DFT results

Within HSE, Li2CdSiS3Te (Cm) is found to have a density of 3.458 g/cm³, a mean distance to the nearest neighbour of 2.304 Å, a lattice constant a of 8.125 Å, a lattice constant b of 7.904 Å, a lattice constant c of 6.853 Å and a β of the conventional cell of 124.4 °.
BiLaO6PbZr (No. 146) was studied in r²SCAN, where its calculated smallest direct gap equals 3.066 eV.